Computed values

We ran WC on a two-dimensional crystal of MoSe2TaTe2 (remark: doubtful: it includes the strain energy of another functional's geometry) and found that its E_mix (reference: TaMoTe4 and TaMoSe4 sheets of the same type) is 1.871 meV per atom.